DFT results

Within PBEsol, Ge2SeTe (space group Cm) (remark: without LO-TO splitting) is found to have a top zone-centre optical mode of 181 1/cm.
Nb2W4C3N3 (space group P3m1) was studied in HSE06 (remark: without LO-TO splitting), where its top zone-centre optical mode equals 758 1/cm.
Fe3Pt2Pd5 (space group P4/mmm) was studied in PBEsol+DMFT, where its calculated band gap equals 0.0 eV.
Within PBEsol, SnB2VO6 (space group R-3) (-1.6% uniaxial strain along [0001]) is found to have a mean density of states in a window of roughly ±0.2 eV centred on E_F of 0.504 states/eV per atom, a spin polarization near the Fermi level of 100 %, a highest spin magnetic moment among all atomic sites of 0.849 Bohr magnetons, a strain energy per atom of 0.692 meV atom⁻¹ and a tension-positive uniaxial stress of -1.287 GPa.
SrTaO2 (space group C2/m) was studied in r2SCAN, where its mean density of states in a window of roughly ±0.2 eV centred on E_F equals 0.512 states/eV per atom and its mean Fermi velocity ⟨v_F⟩ equals 3.975 10⁵ m/s.
Na2LaYTe4 (space group P2/m) was studied in r2SCAN, where its average volume per atom equals 33 Å3/atom.
Within r2SCANh, C2H6Cl5SeTa (space group Cmc2_1) ((001) biaxial strain, ε = -1%) is found to have a calculated band gap of 3.2 eV.
A sheet of SnS2 (+2% biaxial strain in its plane) was studied in HSE06@PBE, where its electron affinity equals 5.0 eV.
Within mTASK, K2SnSeTe (space group P21/m) is found to have a calculated minimum direct band gap of 1.862 eV.
In4S2Se3Te (space group Pm) was studied in PET-OMAD-S+D3(BJ) (machine-learned potential), where its average volume per atom equals 24 Å3/atom.
In the lab, unstrained Si (phase not stated) shows an electron mass of 0.19 m_e (light electrons (smaller of two masses)). Within HISS, hexagonal diamond Si (space group P63/mmc) (+0.75% shear strain between [0001] and [1-100]) (remark: doubtful) is found to have an electron effective mass m* of 0.26 m₀.
Within BEEF-vdW, WCu3 (space group I4/mmm) is found to have a reflectance (589 nm) of 51.02 %, an index of refraction at 589 nm of 3.068, an extinction coefficient k at 589 nm of 2.917, an index of refraction at 193 nm of 2.267 and an extinction coefficient k at 193 nm of 2.307.
Within PBEsol, IrRuZnGa (space group F-43m) is found to have an average volume per atom of 13 Å3/atom.
Within PBEsol+DMFT, Sc2TiO (space group P6_3/mmc) (in the Sc2ZrO lattice) is found to have a calculated band gap of 0.0 eV.
Within mBEEF, Cd2Hg2Te3S (space group P1) (-3% [001] uniaxial strain, lateral dimensions fixed) is found to have a strain energy per atom of 5.113 meV atom⁻¹ and a tension-positive uniaxial stress of -1.628 GPa.
Sr6Pt2Au (space group P-31m) ((0001) biaxial strain, ε_∥ = +2.4%, ε_⊥ = 0) was studied in optB88-vdW, where its strain energy per atom equals 9.471 meV atom⁻¹ and its direction-averaged in-plane stress σ_ip (positive for tension) equals 1.536 GPa.
As measured, RbF (Fm-3m) has a band gap of 10.0 eV (approximate value). rocksalt RbF (space group Fm-3m) was studied in HSEsol, where its calculated band gap equals 7.6 eV.
La2NiAl4Ge2 (space group I4/mmm) ((100) biaxial strain, ε = -1.2%) was studied in r2SCAN, where its average volume per atom equals 20 Å3/atom.
Within PET-OMat-S+D3(BJ) (machine-learned potential), Na2SiSe3 (space group Cmc21) (-1% biaxial strain in the (001) plane) is found to have an average volume per atom of 27 Å3/atom.
V5RhGa2 (space group P-4m2) was studied in MS2 (remark: doubtful: it includes the strain energy of another functional's geometry), where its ΔH_f equals -0.4 eV per atom.
Within LDA, In5GaP4Sb2 (space group Pmm2) is found to have a ΔH_f of -0.1 eV per atom.
Within rSCAN, Hf6Ga2C (space group P4/mmm) is found to have a mean density of states in a window of roughly ±0.2 eV centred on E_F of 0.737 states/eV per atom.
Within HSE06+BSE, C4H5IN2O (space group P-1) ((010) biaxial strain, ε = -1.5%) is found to have a lowest direct exciton binding energy of 1.752 eV, a lowest dipole-allowed exciton energy of 3.919 eV and a n at 589 nm including e–h interaction of 1.882.
Hg4SSeTe2 (space group I-4) ((100) biaxial strain, ε = +1.6%) was studied in Stillinger-Weber (force field), where its strain energy per atom equals 2.738 meV atom⁻¹ and its direction-averaged in-plane stress σ_ip (positive for tension) equals 0.891 GPa.
In2Al4As5Sb (space group P3m1) was studied in HSE06, where its calculated minimum direct band gap equals 1.048 eV.
Ti2GeAs3 (space group P-4m2) was studied in PBEsol+DMFT, where its largest screened d-shell local moment in the paramagnetic phase equals 0.073 Bohr magnetons, its largest equal-time local magnetic moment of any d shell equals 1.601 Bohr magnetons and its m*/m_band equals 1.087.
Within SevenNet-0 (machine-learned potential), BiVCl6 (space group R-3) (uniaxial [0001] strain of +1%) is found to have a strain energy per atom of 0.235 meV atom⁻¹ and a tension-positive uniaxial stress of 0.279 GPa.
Within DD-RSH-CAM, ordered Sr0.5Ca0.5F2 (space group P4/mmm) ((001) biaxial strain, ε_∥ = -3%, ε_⊥ = 0) is found to have a calculated band gap of 13.3 eV.
Within MACE-MPA-0 (machine-learned potential), RhCoZnAl (space group F-43m) is found to have a ΔH_f of -0.5 eV per atom.
Within rVV10, POF (space group P21) (+2.4% uniaxial strain along [001]) is found to have a calculated band gap of 4.0 eV.
Within PBEsol, Co8Ni (space group I4/mmm) is found to have an average volume per atom of 10 Å3/atom.
Within LDA, C12H8AuN5O3 (space group C2) is found to have a hole effective mass (harmonic mean over directions) of 2.584 m₀.